First-principles data

At the rev-vdW-DF2 level, the band of the O-H stretch of OH bonded to Si (2 modes per cell) at the reacting site before the step O-H* + SiMe3(OEt) → O-SiMe2(OEt)* + CH4 on amorphous SiO2 with 4.1 OH per nm² (1.5 nm² cell) (remark: one small patch, and a learned potential made the glass) shows a mean length of the stretching bonds of 0.970 Å.
According to DFT-PBEsol, the band of the Si-Cl stretch of Cl bonded to Si (mixed with the motion of the slab's own bonds; one mode per cell) at the reacting site after the step BCl3(g) → BCl2* + Cl* (at two bonded surface atoms (bare Si and bare Si)) on otherwise H-saturated Si(110) surface (1.3 nm² cell) (remark: the product may have lower forms) has a mean length of the stretching bonds of 2.097 Å.